Computed values

At the r²SCAN+U level, Cs$_{2}$CaMnF$_{6}$ (space group Fm$\bar{3}$m) shows a nearest neighbours (Mn–F) of 2.15 Å, a nearest neighbours (Ca–F) of 2.27 Å and a nearest neighbours (Cs–F) of 3.13 Å. At the r²SCAN level, CaSnWO$_{6}$ (space group P$\bar{3}$1c) shows a nearest neighbours (W–O) of 1.93 Å, a nearest neighbours (Sn–O) of 2.06 Å and a nearest neighbours (Ca–O) of 2.41 Å. According to r²SCAN, CaNi$_{4}$As$_{2}$ (space group R$\bar{3}$m) has a nearest neighbours (Ni–As) of 2.34 Å and a nearest neighbours (Ca–As) of 2.99 Å. According to r²SCAN+U, SrAc3Fe4O12 (space group Amm2) has a nearest neighbours (Fe–O) of 1.95 Å, a nearest neighbours (Ac–O) of 2.65 Å and a nearest neighbours (Sr–O) of 2.65 Å. According to r²SCAN, SrMgIn (space group P$\bar{6}$2m) has a nearest neighbours (Mg–In) of 3.06 Å and a nearest neighbours (Sr–In) of 3.41 Å. At the r²SCAN level, YCo$_{5}$P$_{2}$ (space group Immm) shows a nearest neighbours (Co–P) of 2.13 Å and a nearest neighbours (Y–P) of 2.86 Å. According to r²SCAN, MgZrRh$_{2}$ (space group P4/mmm) has a nearest neighbours (Mg–Rh) of 2.76 Å and a nearest neighbours (Zr–Rh) of 2.76 Å. According to r²SCAN, NaAlSi (space group P4/nmm) has a nearest neighbours (Al–Si) of 2.56 Å and a nearest neighbours (Na–Si) of 3.12 Å.